1. Cl₆HgK₂Np (space group R3): r2SCAN+rVV10 density-of-states mass of conduction electrons 16 mₑ, 300 K effective density of conduction-band states NC 1.7e+21 cm^-3, ΔE to next CB (same spin) 0.01 eV, energy of the opposite-spin conduction band minimum above the CBM 0.47 eV, effective mass of holes 4.9 mₑ, mh* (DOS) 3.5 mₑ
2. O₁₀Sc₂Se₃ (space group P2₁/c): r2SCAN shifted to the HSE06 gap refractive index at 589 nm normal to the ab plane 1.75, refractive index along the a axis at 589 nm 1.86, refractive index n along [010] at λ = 589 nm 1.90
3. Ag₂F₈GeSr (space group P2/m): DFT-r2SCAN n(F 2p) per atom summed over filled states 5.7, band center ε_2p − E_VBM of occupied F states -4.33 eV
4. GaPt₂Y₂ (space group C2/c): DFT-r2SCAN density of states at the Fermi level with spin-orbit coupling 0.60 per eV per atom